Calculated properties

- a regular Ge-Ge bond with added O near the interface of nitrided GeO2 on Ge(001), 1.1 Å into the Ge from interface 2: HISS (remark: one site in one model; one charge is only metastable; the defect moves or rebonds away from this site; the same calculation in HSE06 missed its lab check) ε(+1/0) − E_VBM, Ge -1.30 eV